First-principles data

a-InGaZnO$_4$ cooled at a rate of 270 × 10¹² K/s, O atom (bonded to 2 In and 1 Zn at 1.99 to 2.09 Å), pristine, quenched model 7 by r2SCAN with semicore states (remark: such values missed their lab check; a learned potential made the glass) -> quadrupole coupling C_Q of ¹⁷O 6.04 MHz
the gas-phase ion-pair formation e⁻ + TiEtCl3 → TiCl3⁻ + C2H5⁺ + e⁻ by B2GP-PLYP-D3(BJ)//ωB97X-D3(BJ) (remark: not checked against measurements) -> thermochemical threshold energy at 0 K 8.33 eV
reaction Si(SiH$_3$)F$_3$(g) + e⁻ → Si(SiH$_3$)F$_2$(g) + F⁻(g) by r2SCAN-D4//ωB97X-D3(BJ) (remark: not checked against measurements) -> thermochemical threshold energy at 0 K 3.40 eV
fcc Cu Σ9 (221)[1$\bar{1}$0] symmetrical tilt grain boundary with F impurity, solute at the Cu site with the most free volume, 1 atom per 0.77 nm² by r²SCAN (remark: this method missed its lab check) -> segregation energy from a substitutional site in bulk Cu (negative if bound) -0.73 eV